Computed values

| compound | case | method | remark | result |
|---|---|---|---|---|
| β-Si3N4(0001) with 6.0 NH2 and 6.0 NH per nm² | surface N atom (bonded to 2 H and Si, and to Al of the adsorbate; donating an H bond to N; level with the adsorbate-free surface's top heavy atom; one of 2 alike) beside the adsorbed product of the step N-AlEt2* + NH3 → N-AlEt(NH2)* + C2H6 (earlier: AlEt3 monomer binds at N-H and loses Et as C2H6), coverage 0.67 per nm² | PBEsol ΔSCF on r2SCAN+rVV10 geometries | its lab check passed, but had no case like this; the product may have lower forms | nitrogen 1s ionisation energy referred to the adsorbate-free surface's vacuum level after calibration against a single measured line 402.78 eV; nitrogen 1s core-electron binding energy shift (ΔCEBE) from the same level in the substrate 2.22 eV |
| gaseous Mo(NtBu)F⁻ | triplet, anion of: (tert-butylimido)fluoromolybdenum | r2SCAN-D4//ωB97X-D3(BJ) | the singlet is spin-contaminated, so the true gap is probably about twice this | ΔE(triplet → singlet) excluding zero-point energy 0.05 eV |